ZrGeO4 (Cmmm), (010) surface, 16.9 Å film by rigid-ion Morse (force field) => surface energy 2.16 J/m²
(111) α-tungsten surface, 7.3 Å slab by EAM (force field) => surface energy 2.97 J/m²; vs lab value: W (Im-3m): mean surface energy = 2.9 J/m²
WMoO₆ (P4mm), neutral tungsten vacancy defect (Vac_W), 32-atom supercell by PBEsol => mean outward shift of the defect site's first shell of neighbours -0.397 Å, largest shift of a host atom 1.671 Å
Pd2Ga (Pnma), (001) surface, 7.8 Å film by r2SCAN+rVV10 => calculated band gap 0.00 eV